Simulation summary

r²SCAN run on hafnon (HfSiO4), nearest-neighbor F_{O}–P_{Si} pair, charge 0 (remark: such values missed their lab check) finished: initial-state O 1s binding-energy shift from the perfect crystal (mean over 2 atoms 3.8 Å from the defect's centre, the lower in value of 2 sorts there) = -0.25 eV, initial-state O 1s binding-energy shift from the perfect crystal (one atom 3.8 Å from the defect's centre, the higher in value of 2 sorts there) = -0.03 eV, initial-state O 1s binding-energy shift from the perfect crystal (one atom 5.3 Å from the defect's centre, the lower in value of 2 sorts there) = -0.51 eV, initial-state O 1s binding-energy shift from the perfect crystal (one atom 5.3 Å from the defect's centre, the higher in value of 2 sorts there) = 0.19 eV
r²SCAN run on AlN (aluminum nitride) (P6_3mc, hexagonal), V substituting for Al at a mixed (a+c) threading dislocation, Burgers vector 1/3⟨11-23⟩, line along [0001], glide plane (1-100), lowest core structure found, one defect per 10.0 Å of line (remark: this method missed its lab check in Si; may not be converged with the cell's size) finished: binding energy to the dislocation (positive if they attract, Fermi level 0.9 eV above the valence band) = 1.93 eV, binding energy to the dislocation (positive if they attract, Fermi level 3.58 eV above the valence band) = 1.71 eV
optB88-vdW//rev-vdW-DF2 run on the reaction cyclo[C(CH3)(NCH3)N(CH3)SiH2]* → SiH2N(C(CH3)(NCH3))(CH3)* on Ni/Si-terminated NiSi(010) (axes b < a < c) (remark: the same calculation in rev-vdW-DF2 missed its lab check; a bond is so stretched that an adsorbate may be little more than its pieces; the barrier may be far too high, as the path may not begin at the reactant's lowest pose; the path may not begin at the reactant's pose) finished: activation barrier from the adsorbed reactant = 0.44 eV
PBEsol on HSE06 geometries run on monoclinic ZrO2 (P2_1/c, monoclinic), nearest-neighbor F_{O}–Nb_{Zr} pair, charge +1, spin 1/2, on the O site with 3 Zr at a mean 2.09 Å, about C1 symmetry, nucleus: Zr with 7 O at 2.05 to 2.29 Å, 3.37 Å from the atom with the most spin (remark: hardly checked against measurements for such a metal; the isotropic part lacks core polarization) finished: axial ⁹¹Zr hyperfine coupling b (A∥ = a + 2b) = -0.62 MHz
LAK on r2SCAN geometries run on indium zinc oxide (amorphous, 2 In per 1 Zn), O atom (bonded to 3 In and 1 Zn; 2.72 Å from the defect) at interstitial H (charge -1; as H on metal; nearest metals Zn at 1.9 Å, In at 2.0 Å, Zn at 2.1 Å, Zn at 2.8 Å and In at 3.3 Å) (remark: such values missed their lab check; a learned potential made the glass; usually not the lowest form at this charge) finished: quadrupole coupling C_Q of ¹⁷O = -2.04 MHz
r2SCAN+rVV10//rev-vdW-DF2 run on the reaction AlCl3* → AlCl2* + Cl* on Ir(111) precovered with 4.8 AlCl per nm², 1.03 nm² cell (remark: the same calculation in rev-vdW-DF2 missed its lab check on clean surfaces' barriers; an adsorbed state may be short-lived) finished: activation barrier from the adsorbed reactant = 0.37 eV
r²SCAN run on monoclinic HfO2, nearest-neighbor Ca_{Hf}–Nb_{Hf} pair, charge -1, atom: O with 1 Nb at 1.87 Å, 1 Hf at 2.10 Å and 1 Ca at 2.38 Å, 1.9 Å from the defect finished: Bader charge of O (ground state) = -1.19 e, change in the Bader charge of O (from the perfect crystal) = 0.10 e
r²SCAN run on Zn4SeS3 (P-43m, cubic), As_{S} center, an ordered alloy finished: Bader charge of the As atom (defect charge +1) = -0.43 e, Bader charge of the As atom (defect charge -1) = -0.85 e